Computed values

formula & space group & system & theory & remark & first (lowest) phonon-scattering resonance frequency, from phase shifts, whether sharp or broad [THz] \\
\hline
4H-SiC & P63mc & Sn on C's site, 4H polytype, hexagonal (h) C site, neutral & PBEsol (partly with r2SCAN force constants) + T-matrix & not checked against measurements; from a small supercell, whose images affect the defect strongly & 3.7 \\
cubic magnesium oxide & Fm$\bar{3}$m & Cl replacing O, charge +1 & HSE06 (partly with r2SCAN force constants) + T-matrix & not checked against measurements; the defect's scattering is probably a little low; a charged defect's resonance can depend on the cell's size & 7.1 \\